Computed values

Formula  Symmetry  Method  Magnetization M [Bohr magnetons per atom]
tetragonal Fe2MgPt9  P4/mmm, No. 123  DFT-r2SCAN  0.0
Sc2TiAlN  P4/mmm  DFT-r2SCAN  0.0
hexagonal In2PTi6  P-62m, No. 189  DFT-r2SCAN  0.0
trigonal Li6N6Ti2U  P-31m, No. 162  DFT-r2SCAN  0.0
tetragonal AuCoNb  I4mm, No. 107  DFT-r2SCAN  0.0
triclinic C12H20Ca2CuN6O22  P-1, No. 2  r2SCAN+rVV10  0.0
orthorhombic AuInTi2  Pmmm, No. 47  DFT-r2SCAN  0.0
monoclinic AgAl2B2O7  C2, No. 5  DFT-r2SCAN  0.1